{"compound": "subsurface interstitial F under the Rh(100) surface", "system": "the most weakly bound atom of an adsorbed layer of 10.4 F atoms/nm² (6 per cell), with the others left on the surface, most stable site 2.15 to 4.3 Å deep", "method": "rev-vdW-DF2", "vibrational frequency of F in the fixed host (lowest of three modes) [cm⁻¹]": 430, "vibrational frequency of F in the fixed host (middle of three modes) [cm⁻¹]": 438, "vibrational frequency of F in the fixed host (highest of three modes) [cm⁻¹]": 469}